With r²SCAN ΔSCF on r²SCAN+rVV10 geometries, we obtain for a surface Ta atom (bonded to 5 N, and to F of the adsorbate; 0.7 Å below the adsorbate-free surface's top heavy atom) beside intact adsorbed hexafluorobutadiene on adsorbate-free cubic-phase TaN(100) with structural distortion (surface concentration Γ = 0.65 nm⁻²) (remark: its lab check passed, but had no case like this; the thin slab distorts; the surface is metastable, as it has a lower form; the slab is probably too thin, so it may be 0.4 eV off; at best metastable, as a reacted form is lower) a core-level Ta 4f7/2 binding-energy shift (relative to the substrate's own line) of 0.04 eV, an initial-state part of the Ta 4f7/2 shift (relative to the substrate's own line) of -0.03 eV and a final-state (screening) part of the Ta 4f7/2 shift (relative to the substrate's own line) of 0.07 eV.